Calculated properties

According to r2SCAN-D4//ωB97X-D3(BJ), the gas-phase ligand exchange IrF6 + Al(C2H5)3 → Ir(C2H5)F5 + Al(C2H5)2F (remark: not checked against measurements; strong spin-orbit coupling is left out) has a H(products) − H(reactants) at 298 K of -214.9 kJ/mol.